DFT results

crystal & symmetry & case & theory & remark & theoretical band gap (from the highest filled to the lowest empty level, so zero if the guest adds carriers, at 0% tensile strain) [eV] & theoretical band gap (from the highest filled to the lowest empty level, so zero if the guest adds carriers, at 1% tensile strain) [eV] & theoretical band gap (from the highest filled to the lowest empty level, so zero if the guest adds carriers, at 2.5% tensile strain) [eV] & theoretical band gap (from the highest filled to the lowest empty level, so zero if the guest adds carriers, at 5% tensile strain) [eV] & theoretical band gap (from the highest filled to the lowest empty level, so zero if the guest adds carriers, at 7.5% tensile strain) [eV] & theoretical band gap (from the highest filled to the lowest empty level, so zero if the guest adds carriers, at 10% tensile strain) [eV] \\
\hline
silicon & Fd$\bar{3}$m & ordered substitutional alloy with As occupying 1/16 of the Si sites, neutral Si$_{15}$As supercell, space group F$\bar{4}$3m, uniaxial tension along [111], all other stress components relaxed & r²SCAN & on a k-mesh that may miss the band edges & 0.00 & 0.00 & 0.00 & 0.00 & 0.00 & 0.00 \\